Computed values

## Ca2CeThP4 in P2/m
r²SCAN+rVV10 results
hole mass (along b): 0.92 m_e
hole mass (at 9° from the normal to the ab plane): 0.98 m_e
hole mass (at 9° from a): 1.2 m_e

## Na3Cu3P2 in R-3m
r2SCAN meta-GGA results
hole mass (in the ab plane): 0.49 m_e
hole mass (along c): 2.1 m_e

## Li4Zn(NH2)6 in C2221
r2SCAN meta-GGA results
hole mass (along b): 1.3 m_e
hole mass (along c): 5.2 m_e
hole mass (along a): 8.9 m_e

## Cs2CdI2Cl2 in I4/mmm
r²SCAN+rVV10 results
hole mass (in the ab plane): 2.7 m_e
hole mass (along c): 4.4 m_e

## SrTmCuSe3 in Cmcm
r2SCAN meta-GGA results
hole mass (along a): 0.46 m_e
hole mass (along c): 0.98 m_e
hole mass (along b): 1.8 m_e

## C14H12ClNO3S in P-1
r²SCAN+rVV10 results
hole mass (at 4° from b): 4.9 m_e

## Rb3AgSe2 in R-3c
r²SCAN+rVV10 results
hole mass (in the ab plane): 19 m_e
hole mass (along c): 12 m_e

## C10H16FeN6O2 in Cc
r²SCAN+rVV10 results
hole mass (at 10° from [101]): 11 m_e
hole mass (at 3° from [10−1]): 14 m_e
hole mass (along b): 27 m_e

## C15H15F3O in P21
r²SCAN+rVV10 results
hole mass (along c): 9.3 m_e
hole mass (along b): 12 m_e

## Ce2Br2Cl3 in C2/m
r²SCAN+U results
hole mass (at 23° from [101]): 8.2 m_e
hole mass (along b): 32 m_e
hole mass (at 4° from [10−1]): 43 m_e

## MgAl2Te2Se2 in P1
r²SCAN+rVV10 results
hole mass (at 23° from [01−1]): 0.56 m_e
hole mass (at 25° from [111]): 2.4 m_e
hole mass (at 15° from [1−1−1]): 2.8 m_e

## SrCrAmO4 in I4mm
r²SCAN+U results
hole mass (in the ab plane): 6.1 m_e
hole mass (along c): 33 m_e

## ScTiRuO6 in P-31c
r2SCAN meta-GGA results
hole mass (in the ab plane): 9.2 m_e
hole mass (along c): 7.3 m_e

## TlAlF4 in I4/mcm
r2SCAN meta-GGA results
hole mass (in the ab plane): 1.1 m_e
hole mass (along c): 12 m_e

## HfTiS4 in P2/m
r²SCAN+rVV10 results
hole mass (along c): 0.28 m_e
hole mass (along a): 2.0 m_e
hole mass (along b): 2.0 m_e

## InGaSe3 in P61
r²SCAN+rVV10 results
hole mass (in the ab plane): 3.2 m_e
hole mass (along c): 1.3 m_e

## RbBi(SeO4)2 in R-3
r2SCAN meta-GGA results
hole mass (in the ab plane): 5.0 m_e
hole mass (along c): 6.5 m_e

## Cm2SiCl2 in P-3m1
r²SCAN+rVV10 results
hole mass (in the ab plane): 0.84 m_e
hole mass (along c): 22 m_e

## K3LuP2 in Ibam
r²SCAN+rVV10 results
hole mass (along c): 0.54 m_e
hole mass (along a): 2.0 m_e
hole mass (along b): 15 m_e

## CdCN3H6I3 in Cc
r²SCAN+rVV10 results
hole mass (at 3° from c): 1.2 m_e
hole mass (at 3° from the normal to the bc plane): 4.0 m_e
hole mass (along b): 14 m_e

## CHLiO2 in C2/c
r²SCAN+rVV10 results
hole mass (at 12° from the normal to the ab plane): 12 m_e
hole mass (at 12° from a): 38 m_e

## Mn3Sn2V(PO4)6 in R3
r²SCAN+U results
hole mass (in the ab plane): 21 m_e
hole mass (along c): 6.3 m_e

## K2TlMoF6 in P21/c
r²SCAN+U results
hole mass (at 11° from the normal to the ab plane): 3.6 m_e
hole mass (along b): 8.4 m_e
hole mass (at 11° from a): 9.9 m_e

## MnAsO4·H2O in C2/c
r²SCAN+U results
hole mass (at 2° from [101]): 5.6 m_e
hole mass (along b): 9.9 m_e
hole mass (at 2° from [10−1]): 23 m_e

## Ta3SI7 in P3m1
r²SCAN+rVV10 results
hole mass (in the ab plane): 5.0 m_e
hole mass (along c): 4.8 m_e

## FrNiAsO4 in R-3
r²SCAN+U results
hole mass (in the ab plane): 11 m_e

## Pt3TeO8 in P63mc
r2SCAN meta-GGA results
hole mass (in the ab plane): 3.0 m_e
hole mass (along c): 0.52 m_e

## C7H10OS4Si in P-1
r²SCAN+rVV10 results
hole mass (at 5° from a): 1.7 m_e
hole mass (at 9° from c): 14 m_e
hole mass (at 4° from the normal to the ac plane): 28 m_e

## SrPbSe2 in P4/mmm
r²SCAN+rVV10 results
hole mass (in the ab plane): 0.17 m_e
hole mass (along c): 0.22 m_e

## wurtzite-derived Mg2SbN3 in Cmc21
r2SCAN meta-GGA results
hole mass (along c): 0.43 m_e
hole mass (along b): 4.2 m_e
hole mass (along a): 5.3 m_e

## Ba4As2ICl in P2/m
r²SCAN+rVV10 results
hole mass (along b): 1.2 m_e
hole mass (at 9° from [101]): 9.7 m_e
hole mass (at 8° from [10−1]): 38 m_e

## SrYCuTe2Se in Cmcm
r²SCAN+rVV10 results
hole mass (along a): 0.39 m_e
hole mass (along b): 0.70 m_e
hole mass (along c): 0.98 m_e